Compound & Space group & Case & Functional & Remark & Result & measured \\
\hline
CdCu2O3 & P3m1 & - & WC & - & DOS near E$_F$ (about ±0.4 eV) 0.770 states/eV per atom; near-E$_F$ spin polarization -6.85 %; largest on-site spin moment 0.143 μ_B & - \\
TiO$_2$ (titanium(IV) oxide) & P6$_2$22 & +2% biaxial strain in the (10-10) plane & optB88-vdW & - & effective mass of electrons 1.22 m0 & unstrained TiO2 (anatase, I41/amd): electron mass = 1 m_e (smallest effective mass, slightly oxygen-deficient) \\
NaLaHf$_2$O$_6$ & I$\bar{4}$2m & -2% biaxial strain in the (110) plane & r²SCAN & - & directionally averaged hole effective mass (harmonic mean) 1.123 m0; direction-averaged in-plane stress σ$_{ip}$ (positive for tension) -8.631 GPa & - \\
pre-perovskite lead(II) titanate & I4/m & +2% uniaxial strain along [001], other dimensions held & r²SCAN & - & computed E$_g$ (direct) 2.671 eV & - \\
rutile hafnium(IV) oxide & - & at 6 GPa & GGA-PBEsol & - & unit cell dimension a 4.763 Å; unit-cell parameter c 3.182 Å; crystallographic density D$_x$ 9.685 g/cm3; nearest-neighbor distance averaged over all atoms 2.053 Å; average nearest-neighbor distance at the 6-coordinate Hf site 2.060 Å & HfO2 (phase not stated) at ambient pressure: density = 10.2 g/cm³ \\
AgCuPtSn & F-43m & - & GGA-PBEsol & - & volume per atom 16.0 Å3/atom & - \\
ZrTi$_3$O$_8$ & P$\bar{4}$m2 & -2.4% biaxial strain in the (110) plane & GGA-PBE & - & E$_{strain}$ 9.450 meV atom⁻¹; direction-averaged in-plane stress σ$_{ip}$ (positive for tension) -4.933 GPa & - \\
MgCd$_2$Cu$_3$O$_6$ & P3m1 & - & GGA-PBE & - & DOS near E$_F$ (about ±0.4 eV) 0.572 states/eV per atom; near-E$_F$ spin polarization -9.78 %; largest on-site spin moment 0.183 μ_B & - \\
CSi$_2$O$_6$ & C2 & - & mBJ & - & directionally averaged hole effective mass (harmonic mean) 3.140 m0 & - \\
Li₂TiWF₁₂ & R3̄m & -1.5% equibiaxial strain in (0001) & PBE+D3(BJ) & - & unit cell dimension a 5.646 Å; unit-cell parameter c 27.07 Å; crystallographic density D$_x$ 3.157 g/cm3; nearest-neighbor distance averaged over all atoms 1.826 Å; distance from fluorine to the closest atom in its first coordination shell 1.788 Å; longest F bond length in the first coordination shell 1.880 Å & - \\
PbZrO$_3$ (lead(II) zirconate) & P4mm & - & GGA-PBE & - & formation energy per atom -2.48 eV atom⁻¹ & - \\
wurtzite indium monoarsenide & - & - & DFT-LDA & - & minimum optical phonon frequency ω$_{min}$ at the Γ point (imaginary modes negative) 37.05 1/cm & - \\
ZrS$_2$ (zirconium disulphide) & - & 2D sheet & r²SCAN & without LO-TO splitting & highest phonon wavenumber at q = 0 (without LO–TO splitting) 347 1/cm & - \\
SrSnO$_3$ (strontium tin oxide) & P4/mmm & on the lattice of SrRuO3 & DFT-LDA & - & computed band-gap energy 2.98 eV & unstrained SrSnO3 (orthorhombic perovskite, Pnma): band gap = 4.27 eV (indirect) \\
GaAl$_2$N$_3$ & Cm & Cm order with 39% unlike pairs & r²SCAN & doubtful: it includes the strain energy of another functional's geometry & energy measured from that of the Cm ordering with an unlike-pair fraction of 44% -0.729 meV atom⁻¹ & - \\
HfCo4Al8 & I4/mmm & - & GGA-PBEsol & - & volume per atom 13.4 Å3/atom & - \\